Ca₃Fe₂N₄ (Imm2, #44) by r2SCAN → rms displacement u_rms of Ca along [100] at T = 298 K 0.084 angstrom, rms displacement u_rms of Ca along [010] at T = 298 K 0.087 angstrom, root-mean-square displacement of calcium along the c axis at 298 K 0.123 angstrom, rms displacement u_rms of Fe along [100] at T = 298 K 0.096 angstrom, rms displacement u_rms of Fe along [010] at T = 298 K 0.073 angstrom, root-mean-square displacement of iron along the c axis at 298 K 0.080 angstrom
Sc2GeO5 (C2/c), electrons by r²SCAN+SOC → S (300 K, doping 1e+21 cm⁻³) -54 μV/K